Formula & Space group & Case & Functional & Remark & Enthalpy referenced to the body-centred cubic phase [meV atom⁻¹] \\
\hline
Mn & I4/mmm & at 6 GPa & WC & doubtful: it includes the strain energy of another functional's geometry & -82.74 \\